{"formula": "P-doped Si3Ge (P-4m2) with 4.17% of the Si sites substituted (1.5×10²¹ cm⁻³)", "case": "ordered alloy, periodic array of neutral dopants, site beside 4 Si, at the undoped r2SCAN lattice, site symmetry -42m, no spin-orbit coupling", "xc": "HSE06 on r²SCAN geometries", "remark": "not checked against measurements; another form is close in energy, and other methods may prefer it", "number of free electrons per dopant": 1}